With HSE06 hybrid DFT, we obtain for MgCuInTeS2 (space group Cm, No. 8) (remark: doubtful: it includes the strain energy of another functional's geometry) a mixing energy relative to MgCuInTe3 and MgCuInS3 in the Cm structure of 23.01 meV atom⁻¹.